[r2SCAN+rVV10] VSnSe4 (C2/m), isolated sheet, 2L (remark: doubtful): vacuum work function = 5.77 eV
[GGA-PBEsol] AuCdSn8 (C222), (010) face, 17.7 Å thick: vacuum work function = 4.05 eV
[GGA-PBE] B31 nickel monosilicide, (100) face, 10.3 Å thick: vacuum work function = 4.82 eV; vs experimental value: NiSi (Pnma): work function = 4.84 eV
[GGA-PBE] AgAl (P2/m), (100) face, 3.7 Å thick: vacuum work function = 3.96 eV
[WC] FeCoB2 (Pmn2_1), (100) face, 9.0 Å thick: vacuum work function = 4.94 eV
[GGA-PBE] RuCoSi2, (001) film, about 9 Å thick, with Ir for the outermost Ru: vacuum work function = 4.65 eV
[GGA-PBEsol] TiNiGe (Pnma), (100) face, 6.2 Å thick: vacuum work function = 2.96 eV
[DFT-LDA] β-Sn3N4 (P63/m), (0001) surface, 8.6 Å film (remark: doubtful: the cell's symmetry or starting geometry may have kept it from a lower structure): vacuum work function = 5.85 eV
[revPBE] Co (Fm-3m), (111) surface, 4.0 Å film: vacuum work function = 4.59 eV; vs experimental value: Co (fcc, Fm-3m): work function = 5 eV
[GGA-PBEsol] ordered Hf0.5Zr0.5Se2 (R-3m), (11-20) face, 5.0 Å thick (remark: doubtful): vacuum work function = 4.85 eV
[DFT-LDA] osbornite (titanium nitride), (001) face, 6.3 Å thick: vacuum work function = 3.17 eV; vs experimental value: TiN (Fm-3m): work function = 4.7 eV
[r2SCAN meta-GGA] Pd2Si (P-62m), (10-10) surface, 11.2 Å film: vacuum work function = 4.76 eV; vs experimental value: Pd2Si (P-62m): work function = 5.1 eV (approximate mid-value of reported values)